DFT results

- cubic InB₃N₄ (space group P4̄3m, No. 215): r²SCAN lowest ω_opt(Γ) (< 0 if imaginary) 276.6 cm⁻¹, average κ_L at room temperature 9.851 W/(m K), mean κ_lat of the monoisotopic crystal at room temperature 9.918 W/(m K)
- triclinic ZnAl₂V₂ (space group P1̄, No. 2): HISS (remark: doubtful: it relaxed to a cell whose proportions differ from the given one's by over 8%) atomic volume 14.1 Å^3/atom